Simulation summary

Calculations on monoclinic Hf<sub>2</sub>Sn<sub>2</sub>Se<sub>7</sub>S (space group Cm) with PBE+D3(BJ) (remark: doubtful) yield an effective mass of electrons of 0.48 m₀.
Calculations on Pb4TeSSe2 (space group No. 139) with GGA-PBE (remark: doubtful: the gap is so narrow that the bands may be inverted) yield an effective mass of electrons of 0.13 m₀.
With PBE+D3(BJ), we obtain for monoclinic CaH<sub>4</sub>CdO<sub>4</sub> (space group P2/m) an effective mass of electrons of 0.40 m₀.
Calculations on monoclinic YScAl<sub>4</sub>N<sub>6</sub> (space group Cm) with TPSS yield an effective mass of electrons of 0.74 m₀.
Calculations on InGaAlAs3 (space group Imm2) with GGA-PBEsol yield an effective mass of electrons of 0.04 m₀.
With LDA, we obtain for monoclinic SnGeS<sub>2</sub>Se<sub>2</sub> (space group P2<sub>1</sub>/m) (remark: doubtful: the gap is so narrow that the bands may be inverted) an effective mass of electrons of 0.31 m₀.
Calculations on Y3AlF12 (space group Im-3m) with MS2 yield an effective mass of electrons of 0.62 m₀.
With SCAN, we obtain for a sheet of HfPt2S6 (space group P-31m) (2 layers) an effective mass of electrons of 0.93 m₀.
With LDA, we obtain for orthorhombic InGaSc<sub>6</sub>N<sub>8</sub> (space group Fmm2) an effective mass of electrons of 0.70 m₀.
Calculations on orthorhombic In<sub>4</sub>Ga<sub>4</sub>As<sub>3</sub>P<sub>5</sub> (space group Amm2) with GGA-PBE yield an effective mass of electrons of 0.03 m₀.
With LDA, we obtain for a freestanding sheet of 2H-WSSe (1-layer-thick film) an effective mass of electrons of 0.66 m₀.
With BLYP, we obtain for Hf2SrBaO6 (space group No. 121) an effective mass of electrons of 0.67 m₀.
With r²SCAN, we obtain for monoclinic SrMgO<sub>4</sub> (space group P2<sub>1</sub>/c) an effective mass of electrons of 1.17 m₀.
With PBE+D3(BJ), we obtain for monoclinic Al<sub>2</sub>Ga<sub>4</sub>Se<sub>3</sub>S<sub>3</sub> (space group Cm) (remark: doubtful) an effective mass of electrons of 0.42 m₀.
Calculations on rhombohedral B<sub>2</sub>CSe (space group R3m) with LDA (remark: doubtful) yield an effective mass of electrons of 0.50 m₀.
With LDA, we obtain for α-quartz-type GaAsO<sub>4</sub> (space group P3<sub>1</sub>21) an effective mass of electrons of 0.42 m₀.
Calculations on cubic MgCdIn<sub>4</sub>O<sub>8</sub> (space group F-43m) with PBEsol+D3(BJ) yield an effective mass of electrons of 0.20 m₀.
Calculations on a freestanding sheet of trigonal ZrPI (space group P3m1) (2-layer slab) with PBE+D3(BJ) yield an effective mass of electrons of 0.57 m₀.
With LDA, we obtain for a freestanding sheet of monoclinic ordered SnS<sub>1.5</sub>Se<sub>0.5</sub> (space group Cm) (1-layer-thick film) (remark: doubtful) an effective mass of electrons of 0.35 m₀.
With rev-vdW-DF2, we obtain for GeBiSbTe4 (space group P21/m, #11) an effective mass of electrons of 0.12 m₀.
With rev-vdW-DF2, we obtain for monoclinic Ga<sub>2</sub>Al<sub>2</sub>Se<sub>3</sub>S<sub>3</sub> (space group Cm) an effective mass of electrons of 0.18 m₀.
With LDA, we obtain for a sheet of MgSn2GeO4 (space group Pm) (2 layers) an effective mass of electrons of 0.46 m₀.
Calculations on HfSnSe4 (space group C2/m) with PBE+D3(BJ) yield an effective mass of electrons of 0.63 m₀.
Calculations on monoclinic Ge<sub>4</sub>S<sub>2</sub>TeSe (space group Pm) with LDA yield an effective mass of electrons of 0.22 m₀.